Calculated properties

AlO<sub>4</sub>W in No. 65, uniaxial strain ε = -1.5% along [001] / DFT (PBEsol) (remark: without LO-TO splitting) / ω<sub>max</sub>(Γ): 872 1/cm
L21 AlCu<sub>2</sub>Ti, biaxial ε<sub>∥</sub> = -1%, (110) plane / EAM (force field) (remark: without LO-TO splitting) / ω<sub>max</sub>(Γ): 257 1/cm